Calculated properties

Al$_2$GaN$_3$ (P2, #3) / DFT-r2SCAN / lattice constant a: 4.414 Å / lattice constant b: 4.412 Å / lattice constant c: 6.979 Å
Ge2Si3 (Imm2), Ga substituting for Ge (site 2 of 4), 1 in 12 / DFT-r2SCAN / lattice constant a: 3.884 Å / lattice constant b: 3.914 Å / lattice constant c: 27.75 Å / mean distance from the doped site to its 4 nearest neighbours: 2.409 Å / change in volume per atom: 0.085 %
Mg2HgSeTe2 (I-4m2), Cu substituting for Hg, 1 in 5 / DFT-PBEsol / lattice constant a: 4.419 Å / lattice constant c: 18.73 Å / mean distance from the doped site to its 4 nearest neighbours: 2.545 Å / change in volume per atom: -2.213 %
BaCuP (P63/mmc), Zn substituting for Cu, 12.5% Zn / DFT-PBE / lattice constant a: 4.209 Å / lattice constant c: 9.390 Å / mean distance from the doped site to its 3 nearest neighbours: 2.462 Å / change in volume per atom: 0.652 %
K5Cl4Br (R-3m) / DFT-PBE / lattice constant a: 4.557 Å / lattice constant c: 55.87 Å
GeSi$_5$N$_8$ (Pm, #6), C$_\text{N}$ defect (site 3 of 8), 1 in 16 / DFT-PBEsol / lattice constant a: 7.678 Å / lattice constant b: 2.954 Å / lattice constant c: 7.745 Å / mean distance from the doped site to its 3 nearest neighbours: 1.826 Å / change in volume per atom: 1.120 %
PdTe2 (P-3m1), under +0.8% of biaxial strain in the (0001) plane / DFT-PBEsol / lattice constant a: 4.072 Å / lattice constant c: 5.006 Å; vs measured: unstrained PdTe2 (Cd(OH)2 type, P-3m1): a = 4.037, c = 5.126 Å (293 K, X-ray powder diffraction)
NiCoFe$_2$ (Pmm2, #25), Al$_\text{Ni}$ defect (next to 3 Co, 8 Fe and 1 Ni), 1 in 6 / DFT-PBEsol / lattice constant a: 3.526 Å / lattice constant b: 4.942 Å / lattice constant c: 7.445 Å / mean distance from the doped site to its 12 nearest neighbours: 2.513 Å / change in volume per atom: 0.309 %
Hf$_4$C$_3$N (Pm$\bar{3}$m, #221), B$_\text{C}$ defect, 1 in 12 / DFT (LDA) / lattice constant a: 4.560 Å / mean distance from the doped site to its 6 nearest neighbours: 2.307 Å / change in volume per atom: 0.627 %
NiRuGeSi (P2$_1$, #4) / DFT-PBEsol / lattice constant a: 4.638 Å / lattice constant b: 4.641 Å / lattice constant c: 4.691 Å / density: 8.566 g/cm³ / mean distance to the nearest neighbour: 2.401 Å / β of the conventional cell: 90.40 °
Hg$_3$Li (P6$_3$/mmc, #194), Mg$_\text{Li}$ defect, under +1.2% of biaxial strain in the (0001) plane, 25% Mg / DFT-PBEsol / lattice constant a: 6.318 Å / lattice constant c: 4.770 Å / mean distance from the doped site to its 12 nearest neighbours: 3.084 Å / change in volume per atom: 1.220 %
h-MgO / DFT-PBE / lattice constant a: 3.517 Å / lattice constant c: 4.230 Å / density: 2.954 g/cm³ / mean distance to the nearest neighbour: 2.031 Å / shortest distance between two atoms: 2.031 Å; vs measured: MgO (periclase, Fm-3m): density 3.58 g/cm³ (298 K)